Calculated properties

With HSE, we obtain for Cd2 Ge1 Se4 in Fmm2 a median energy of optical excitations of 5.877 eV.
Calculations on Tl_{Al} (15-fold site) in Al2 Fe3 Si3 in P-1 (on 1 of 8 sublattice sites) with revTPSS (remark: doubtful: it includes the strain energy of another functional's geometry) yield an energy of substitution of 2.65 eV.
Calculations on Ba3ZnNi2O6 in C2 with r²SCAN yield a transverse wave speed c_T in a polycrystalline solid of 2.453 km s⁻¹ and a Debye temperature (elastic) of 321.3 K.
Calculations on a neutral La-on-In antisite (site 1 of 2) in CaLaNi4In2 in Pmm2 (32-atom cell) with HSE12 yield a DOS within ~0.4 eV of E_F of 0.442 states/eV per atom.
With r2SCAN-L, we obtain for Co4 Mo1 Pt1 in F-43m (remark: doubtful) a DOS within ~0.4 eV of E_F of 1.308 states/eV per atom, a spin polarization ratio near the Fermi energy of -50.53 % and a max. atomic spin moment m_s of 1.564 Bohr magnetons.
Calculations on Al1 Au2 Sc3 Zn3 in Cm with MACE-MPA-0 (machine-learned potential) yield a Debye temperature (elastic) of 286.8 K.
With GGA-PBEsol, we obtain for the Ge3 Si3 Ta2 Ti1 (001) surface in C2 (slab thickness = 6.7 Å) a DOS within ~0.2 eV of E_F of 0.963 states/eV per atom.
Calculations on the Au8 Hf2 Zn1 (001) surface in Immm (slab thickness = 6.3 Å) with HSE yield a theoretical VBM–CBM gap of 0.00 eV.